With PET-OMAD-S (machine-learned potential), we obtain for TaWMoP3 (P-6) an enthalpy of formation of -0.8 eV per atom.
With PBE, we obtain for Sc2BSi2 (I4/mmm) (remark: doubtful: it includes the strain energy of another functional's geometry) an enthalpy of formation of -0.1 eV per atom.
With LDA, we obtain for Au2SnIn (P3m1) an enthalpy of formation of -0.1 eV per atom.
Calculations on Ta2TiCN2 (P-6m2) with r2SCAN yield an enthalpy of formation of -1.1 eV per atom.
With PBE, we obtain for TiRu2Cu (P4/mmm) an enthalpy of formation of -0.2 eV per atom.
With PBEsol, we obtain for In2AlP2As (I-4m2) an enthalpy of formation of -0.3 eV per atom.
With r2SCAN, we obtain for LaNbS4 (C2/c) an enthalpy of formation of -1.6 eV per atom.
With PET-OMat-S (machine-learned potential), we obtain for ordered AlAs0.5Sb0.5 (P-4m2) an enthalpy of formation of -0.3 eV per atom.